First-principles data

Crystal	Space group	System	Method	Remark	Result
gas-phase reaction SiMe3(NMe2) + NH3 → SiMe3(NH2) + HNMe2	-	-	PBE0-D3(BJ)	not checked against measurements; the barrier from the reactants' complex may be much higher	ΔH^‡ at 298 K for one step, referenced to isolated reactants 122.9 kJ mol⁻¹; S(TS) − ΣS(separated reactants) at 298 K and 1 bar, one step -169 J/(mol K)
RhSi	P213	free-standing 0.54 nm thick (111) film, 8 atomic layers, unlike faces with the top one Rh-terminated and cut 0.81 Å above the next Si layer, 300 K, current along [10-1]	PBEsol on rescaled r2SCAN geometries	not checked against measurements	ballistic conductance per unit width 2.69 G₀/nm; ballistic Landauer conductance per cross-sectional area G/A 0.386 ×10¹⁵ S/m²; (G_bal/A)/(G_bal/A)_bulk 3.84; electrical conductivity normalized to the bulk value for the same constant relaxation time 2.43
Σ31 (651)[-111] symmetric tilt grain boundary in bcc Ta	-	-	r²SCAN	may depend on the cell's size	site-to-nucleus distance of the largest interstitial site 2.05 angstrom
NbNiSi	Pnma, orthorhombic	r2SCAN structure, axes b < a < c	GGA-PBEsol	-	specific Sharvin conductance, (001) plane 0.399 ×10¹⁵ S/m²; specific Sharvin conductance, (100) plane 0.505 ×10¹⁵ S/m²; specific Sharvin conductance, (010) plane 0.359 ×10¹⁵ S/m²; specific Sharvin conductance, (110) plane 0.391 ×10¹⁵ S/m²; specific Sharvin conductance, (101) plane 0.466 ×10¹⁵ S/m²; specific Sharvin conductance, (011) plane 0.374 ×10¹⁵ S/m²
a shorted capacitor of polar (Pca21) Hf0.5Zr0.5O2 (001) between W(110) electrodes	-	8 cation planes thick, ordered alloy, at +2% biaxial strain, bcc W strained to fit the film, abrupt single-domain model, polarization counted from cubic fluorite	LDA on r2SCAN+rVV10 geometries	the same calculation in HSE06 missed its lab check	φBn at the interface where P points from the electrode into the film 1.24 eV; conduction-band offset from the electrode Fermi level (P toward the interface) 1.54 eV; Schottky barrier for holes ΦBp (P away from the contact) 2.71 eV; hole barrier height for polarization directed toward the interface 2.40 eV
alpha-cristobalite SiO2 (101) surface carrying 4.9 × 10¹⁴ single silanols/cm²	-	band of the O-H stretch of OH bonded to Si (one mode per cell) at the reacting site after the step O-H* + Hf(OMe)4 → O-Hf(OMe)3* + MeOH, 1.6 nm² cell	rev-vdW-DF2	the product may have lower forms	mean length of the bonds involved in the stretch 0.974 angstrom
gaseous NI3	-	name: nitrogen triiodide	CCSD(T)//ωB97X-D3(BJ)	not checked against measurements	first adiabatic ionization energy 8.29 eV; vertical electron affinity EA_v 2.02 eV; EA_adiab 2.61 eV; vertical detachment energy (VDE) of the anion 2.53 eV
Pd3Tl2Se2	R-3m, rhombohedral	r2SCAN structure	r2SCAN + SOC + Boltzmann transport with a constant relaxation time	the same calculation in r2SCAN missed its lab check on Hall coefficients for a constant mean free path	ordinary Hall coefficient for B ∥ a and ωcτ ≪ 1 at 295 K (RH < 0 for electrons) -3.39 ×10⁻¹⁰ m³/C; ordinary Hall coefficient R0 in the low-field limit (T = 295 K, H ∥ c, negative for electrons) -2.93 ×10⁻¹⁰ m³/C; orientation-averaged normal Hall coefficient at 295 K (low field, negative for n-type conduction) -3.23 ×10⁻¹⁰ m³/C
Hi⁺ bonded to O at the 180° domain boundary on the (010) plane in polar Pca2₁ Hf0.5Zr0.5O2	-	with the tetragonal pattern kept and the polar layers in register, cations ordered in planes that alternate along c, charge +1, defect at (0.25, 0.75, 0.25) of the non-polar parent's cell, 3-fold O site, one defect per 53 Å² of wall	r2SCAN+rVV10	the proton changes its anion as the wall passes	distance from H to its nearest bonded neighbor at the lowest-energy domain-wall site 0.97 angstrom; Bader atomic charge of H in the minimum-energy configuration at the domain wall 0.57 e; d_min(H) in the preferred domain 0.97 angstrom; Bader atomic charge of H in the domain where it is most stable 0.57 e
Ir	Fm-3m, cubic	dissolved W	RPBE on r2SCAN geometries	the same calculation in r2SCAN missed its lab check on differences between solutes	equilibrium activation energy for diffusion by the vacancy mechanism, relative to its most stable site 4.45 eV
Nb5N6	P63/mcm	r2SCAN structure	r2SCAN + Boltzmann transport with a constant mean free path	not checked against measurements	transverse Lorentz-force magnetoresistance Δρ/ρ (mean over three axes, B × MFP = 100 T nm) 2.3 %; transverse Lorentz-force magnetoresistance Δρ/ρ (mean over three axes, B × MFP = 1000 T nm) 43 %; longitudinal orbital MR (three-axis average, field × mean free path = 100 T nm) 0.93 %; longitudinal orbital MR (three-axis average, field × mean free path = 1000 T nm) 16 %
amorphous InGaZnO_x (In/Ga/Zn molar ratio 1/3/2)	-	In atom (bonded to 5 O; 3.93 Å from the defect) at an O vacancy holding one H (charge -1; as H on metal; the missing O was bonded to 2 In, 1 Ga and 1 Zn; nearest metals Ga at 1.8 Å, In at 1.9 Å, Zn at 2.6 Å, In at 3.0 Å and Ga at 3.6 Å)	LAK on r2SCAN geometries	such values missed their lab check, which had only other elements; a learned potential made the glass; it may ionize in a larger cell; metals trap two of the electrons, and in HSE06 such forms are almost never as stable as charge +1	C_Q(¹¹⁵In) -199 MHz
supported Mo_6 cluster on bare TiN(111), Ti-terminated	-	unreacted with the surface	GGA-PBEsol	the same calculation in r2SCAN+rVV10 missed its lab check; a larger cell may hold a lower, longer shape; the slab's magnetism may be an artefact	energy of the heaped or upright form less the flat-lying form 0.99 eV
amorphous InGaZnO_x (In/Ga/Zn molar ratio 1/1/4)	-	O atom (bonded to 1 In, 1 Ga and 1 Zn; 2.82 Å from the defect) at an O vacancy holding two H (charge 0; as two H on metals; the missing O was bonded to 2 Ga and 1 Zn; nearest metals Zn at 1.9 Å, Ga at 1.9 Å, Ga at 2.1 Å, Ga at 3.0 Å and Ga at 3.1 Å)	HSE06 on r2SCAN geometries	such values missed their lab check; a learned potential made the glass; includes a lasting rearrangement of the glass	¹⁷O quadrupolar coupling constant C_Q 5.63 MHz
gaseous CrO2(NH2)2⁺	-	doublet, cation of: diamidodioxochromium	ωB97X-D3(BJ)	-	Cr–O distance (center to ligand) 1.532 angstrom; Cr–N distance (center to ligand) 1.858 angstrom; θ_N-Cr-N 102 degrees; smallest ∠(N–Cr–O) 109 degrees; ∠(N–Cr–O)_max 110 degrees; θ_O-Cr-O 115 degrees
pair of neutral Mg and K atoms in vacuum	-	lowest electronic state found, head-on collision, by centre-of-mass energy	scalar-relativistic Hartree-Fock	not checked against measurements	classical turning point at 1 eV 2.786 angstrom; classical turning point at 3 eV 2.222 angstrom; classical turning point at 10 eV 1.628 angstrom; classical turning point at 30 eV 1.267 angstrom; classical turning point at 100 eV 0.912 angstrom; classical turning point at 300 eV 0.628 angstrom
ring-opening step cyclo[C(CH2CH3)(O)CHCHCHCHCH]* -> CH3CH2C(O)CHCHCHCHCH* on the Mo(110) surface	-	-	harmonic transition-state theory on RPBE//rev-vdW-DF2	-	log₁₀ of the forward rate constant kf (s⁻¹) at 200 °C 8.1; log₁₀ of the forward rate constant kf (s⁻¹) at 300 °C 9.0; log₁₀ of the forward rate constant kf (s⁻¹) at 400 °C 9.6; log10(k_−1/s⁻¹), reverse step, T = 300 °C 3.8
clean (110) facet of W	-	reaction Hf(NEtMe)4 → Hf(NEtMe)3* + NEtMe* (Hf(NEtMe)4 = tetrakis(ethylmethylamido)hafnium) at a full inhibitor layer of acetic acid (bound by AcOH → C2H3O2* + ½ H2; 7.4 per nm²), 1.48 nm² cell	rev-vdW-DF2//r2SCAN+rVV10	not checked against measurements; a surface atom is drawn up, over an unknown barrier; from a constrained structure, not a true saddle; the inhibitors move aside, over an unknown barrier	apparent activation energy relative to the separated reactants 6.79 eV; reaction barrier from the adsorbed state 7.36 eV; shift of the transition-state energy by the inhibitor, inhibited less uninhibited surface, each at its best site 9.49 eV
amorphous InGaZnO_x (In/Ga/Zn molar ratio 1/3/6)	-	O atom (bonded to 1 In, 1 Ga and 1 Zn; 3.26 Å from the defect) at interstitial H (charge -1; as a hydroxyl; nearest metals Ga at 2.4 Å, Zn at 2.6 Å, In at 2.7 Å, In at 2.7 Å and Zn at 3.0 Å)	LAK on r2SCAN geometries	such values missed their lab check; a learned potential made the glass; metals trap two of the electrons, and in HSE06 such forms are almost never as stable as charge +1	¹⁷O quadrupolar coupling constant C_Q 4.52 MHz
AlN	-	Pt replacing Al, charge -3, Pt relaxed off the site	HSE06	-	platinum–nitrogen separation for the 3rd to 4th closest N atoms in the combined coordination environment of Pt and its starting site 2.47 angstrom; Pt–N bond-stretching force constant (3rd to 4th closest N atoms among the neighbours of Pt and of its original site) 1.8 eV/Å²
aqueous conversion of [Zn(P2O7)(H2O)4]²⁻ (octahedral, singlet, ligand bound by 2 phosphoryl O) to [Zn(P2O7)(H2O)5]²⁻ (octahedral, singlet, ligand bound by 1 phosphoryl O)	-	balanced by liquid water; ligand, in any protonation state: pyrophosphate	PBE0-D3(BJ)/SMD//B3LYP-D4 with no outer waters	not checked against measurements	standard Gibbs free energy change at 25 °C 23.7 kJ mol⁻¹
clean (111) facet of Cu	-	tricarbonyl(trimethylenemethane)ruthenium adsorbed on a full inhibitor layer of 1-hexyne (bound by BuCCH → C6H9* + ½ H2; 6.1 per nm²), less one molecule per cell,, 1.48 nm² cell	optB88-vdW//r2SCAN+rVV10	not checked against measurements	adsorption energy for molecular (undissociated) adsorption, negative if favourable -0.65 eV
H transfer to the surface (SiH4* → SiH3* + H*) on the Si-terminated (112) slab of tetragonal MoSi2 with a preadsorbed O layer of 7.3 atoms nm⁻²	-	1.24 nm² cell	RPBE//rev-vdW-DF2	the surface itself rearranges; the layer rearranges into a lower form than its reference; the layer has a lower arrangement that the search missed; counts from the reactant's rearranged layer; may include a further rebuilding of the surface	Ea from the adsorbed reactant 0.74 eV; reverse activation barrier from the separately adsorbed products 1.94 eV
clean (0001) facet of Ru	-	reaction Ru(EtCp)2 → C14H17Ru* + H* (by C-H scission; Ru(EtCp)2 = bis(ethylcyclopentadienyl)ruthenium) at a full inhibitor layer of (dimethylamino)trimethylsilane (bound by SiMe3(NMe2) → SiC5H14N* + ½ H2; 1.9 per nm²), 1.57 nm² cell	rev-vdW-DF2//r2SCAN+rVV10	not checked against measurements; the inhibitors move aside, over an unknown barrier; the top may be a constrained point on the way into the layer	apparent activation energy relative to the separated reactants -0.10 eV; shift of the transition-state energy by the inhibitor, inhibited less uninhibited surface, each at its best site 1.73 eV
amorphous Ga-Zn oxide (Ga:Zn = 5:1)	-	O atom (bonded to 3 Ga and 1 Zn; 2.92 Å from the defect) at an O vacancy holding one H (charge +1; as H on metal; the missing O was bonded to 3 Ga; nearest metals Ga at 1.8 Å, Ga at 2.2 Å, Ga at 2.4 Å, Ga at 3.3 Å and Ga at 3.5 Å)	HSE06 on r2SCAN geometries	such values missed their lab check; a learned potential made the glass	¹⁷O quadrupolar coupling constant C_Q 2.72 MHz
H3PO4-facilitated water attack on cluster-modeled SiCN (Si(CH3)(NH2)2-NHSiH3) with Si-N bond rupture in an aqueous medium	-	3 further explicit waters, etchant at 1 mol/L, an alternative to the lowest path found, associative path	ωB97M-V/C-PCM//B3LYP-D4	this method missed its lab check; ωB97M-V's Si-N barriers are far below those from measured etch rates	Gibbs energy of activation at 25 °C taken as the largest increase from the reactants or any preceding minimum 62.9 kJ mol⁻¹
gas-phase dissociation HfCl3(NEtMe)⁺ → HfCl3⁺ + NEtMe	-	-	ωB97M-V//ωB97X-D3(BJ)	not checked against measurements	dissociation energy D_0 3.55 eV
Si(111) capped by a monolayer of H, one on each topmost Si	-	etch step (*Si)3SiH + HBr(g) → (*Si)2SiHBr + *SiH (HBr breaking the Si-Si back bond), 1.15 nm² cell	transition-state theory on ωB97M-V//r2SCAN+rVV10	r2SCAN+rVV10 missed its lab check on barriers	log10(rate/s⁻¹) per free site, from the gas at 1 Torr and 25 °C -24.2; log10(rate/s⁻¹) per free site, from the gas at 1 Torr and 250 °C -12.5; log10(rate/s⁻¹) per free site, from the gas at 1 Torr and 600 °C -6.1; base-10 logarithm of the forward rate constant in s⁻¹ at 25 °C, with the adsorbed state as the initial state -16.6
α-SnO	-	interstitial Fe atom	HSE06	a lower state may be missing; a further charge may be stable; this method missed its lab check	q_max (stable charge states) 1 e; minimum stable charge state 0.00 e
ReH + O⁺ + 2e⁻ channel in the electron ionization of gas-phase Re(O)H	-	-	B2GP-PLYP-D3(BJ)//ωB97X-D3(BJ)	not checked against measurements; includes a large, rough spin-orbit shift; a ground state's spin is unsure	0 K thermochemical threshold energy 20.22 eV
polar Pca2₁ phase of ZrO2 with 9.38 cat.% Ge	-	stress-free, one quasi-random Zr29Ge3O64 cell	GGA-PBEsol	not checked against measurements; uncertain, as one strain is very soft	arithmetic mean of the Voigt and Reuss bulk moduli 189 GPa; Hill average of the shear modulus, μH 78 GPa
gas-phase dissociative ionization e⁻ + HfCp(NMe2) → Hf(NMe2)⁺ + Cp + 2 e⁻	-	-	B2GP-PLYP-D3(BJ)//ωB97X-D3(BJ)	not checked against measurements	0 K thermochemical threshold energy 10.05 eV